Task: estimate the HSE06+BSE result for Cl2SSr2 (R-3m, no. 166) (at the lattice parameters of Sr2SBr2).
Answer: E_b^exc of the direct-exciton ground state 1.059 eV, lowest optically allowed excitonic transition energy 4.178 eV and refractive index at 589 nm including excitonic effects 1.938

Task: estimate the G0W0+BSE result for K2GeCl6 (I4/m).
Answer: E_b^exc of the direct-exciton ground state 1.367 eV and refractive index at 589 nm including excitonic effects 1.756

Task: estimate the HSE06+BSE result for CdF6RbY (P312, no. 149) (at the lattice parameters of RbCdBiF6).
Answer: E_b^exc of the direct-exciton ground state 2.134 eV, lowest optically allowed excitonic transition energy 5.017 eV and refractive index at 589 nm including excitonic effects 1.488

Q: What does HSE06+BSE give for Ba2SrSO6 (Fm-3m) (at 1.5 GPa)?
A: The E_b^exc of the direct-exciton ground state is 0.677 eV and the refractive index at 589 nm including excitonic effects is 2.044.

Task: estimate the HSE06+BSE result for F3FrSr (Pm-3m, no. 221).
Answer: E_b^exc of the direct-exciton ground state 1.086 eV, lowest optically allowed excitonic transition energy 7.026 eV and refractive index at 589 nm including excitonic effects 1.578

Task: estimate the HSE06+BSE result for CuO2Rb (Cmcm, no. 63).
Answer: E_b^exc of the direct-exciton ground state 2.701 eV and lowest optically allowed excitonic transition energy 2.559 eV

Task: estimate the HSE06+BSE result for barium aluminum niobate (Fm-3m, no. 225).
Answer: E_b^exc of the direct-exciton ground state 0.787 eV and refractive index at 589 nm including excitonic effects 2.263

Task: estimate the HSE06+BSE result for CsF6LiZr (P312, no. 149).
Answer: E_b^exc of the direct-exciton ground state 3.677 eV, lowest optically allowed excitonic transition energy 6.356 eV and refractive index at 589 nm including excitonic effects 1.520

Task: estimate the HSE06+BSE result for monoclinic AlNbO4 (C2/m).
Answer: E_b^exc of the direct-exciton ground state 1.083 eV, lowest optically allowed excitonic transition energy 4.432 eV and refractive index at 589 nm including excitonic effects 2.084

Task: estimate the HSE06+BSE result for yttrium oxytelluride (I4/mmm, no. 139).
Answer: E_b^exc of the direct-exciton ground state 0.416 eV, lowest optically allowed excitonic transition energy 2.690 eV and refractive index at 589 nm including excitonic effects 2.988

Q: What does HSE06+BSE give for scandium orthovanadate (Cmcm, no. 63)?
A: The E_b^exc of the direct-exciton ground state is 0.968 eV, the lowest optically allowed excitonic transition energy is 3.822 eV and the refractive index at 589 nm including excitonic effects is 2.190.

Task: estimate the HSE06+BSE result for InRbS4Y2 (P-6m2, no. 187).
Answer: E_b^exc of the direct-exciton ground state 0.408 eV, lowest optically allowed excitonic transition energy 2.664 eV and refractive index at 589 nm including excitonic effects 2.825